With optB88-vdW//r²SCAN+rVV10, we obtain for the reaction Hf(NMe2)4 → HfC6H18N3* + C2H6N* (Hf(NMe2)4 = tetrakis(dimethylamido)hafnium) at a full inhibitor layer of aniline (bound by aniline → C6H6N* + ½ H2; 3.9 per nm²), less one molecule per cell, on (2×1) oxygen-covered Mo(110) surface (½ ML in threefold sites) (in-plane cell area 1.82 nm²) (remark: not checked against measurements; the inhibitors move aside, over an unknown barrier) a reaction energy with the products still adsorbed, referenced to the separated reactants of -0.10 eV. With optB88-vdW//r²SCAN+rVV10, we obtain for the reaction [C4H9O3P]H* + Ru(EtCp)2 → [C4H9O3P]Ru(EtCp)* + EtCpH (Ru(EtCp)2 = bis(ethylcyclopentadienyl)ruthenium) at a full inhibitor layer of butylphosphonic acid (bound by BuPO3H2 + OH* → PC4H10O3* + H2O; 3.4 per nm²) on amorphous MoO3 with 4.1 OH per nm² (a model of molybdenum's native oxide) (1.46 nm² cell) (remark: not checked against measurements; a structure isn't fully relaxed; may be too low, as electrons probably enter the slab's coarsely sampled conduction band; one patch of a glass that a learned potential made) a reaction energy with the products still adsorbed, referenced to the separated reactants of 0.22 eV. Calculations on the reaction MoCl5 → MoCl4* + Cl* (opening one of the surface's Si-O bonds) on α-cristobalite SiO$_2$(101) at a coverage of 4.9 Cl nm⁻² (in-plane cell area 1.63 nm²) with r²SCAN+rVV10 (remark: not checked against measurements) yield a reaction energy with the products still adsorbed, referenced to the separated reactants of 1.44 eV. With rev-vdW-DF2//r²SCAN+rVV10, we obtain for the reaction Si2Cl6 → Si(SiCl3)Cl2* + Cl* at a full inhibitor layer of butanethiol (bound by BuSH → C4H9S* + ½ H2; 6.1 per nm²), less one molecule per cell, on clean tungsten (110) surface (in-plane cell area 1.48 nm²) (remark: not checked against measurements; other bonds change too; the reference layer relaxed to a lower form) a reaction energy with the products still adsorbed, referenced to the separated reactants of -0.26 eV.